gittinsite (CaO7Si2Zr) by DD-RSH-CAM → calculated VBM–CBM gap 8.6 eV
Br4FeLi2 (Cmmm), neutral vacancy on the Li sublattice, calculated in a cell of 28 atoms by optPBE-vdW → total spin magnetic moment of the cell 17 Bohr magnetons, maximum local spin moment 3.559 Bohr magnetons
Nb5Mo4Fe (P4/mmm), (101) surface, 9.3 Å film by HSE06 → magnetic moment 0.1 μB per atom
C4TaW2Zr (P21/m) by optB88-vdW → mean density of states in a window of roughly ±0.4 eV centred on E_F 0.259 states/eV per atom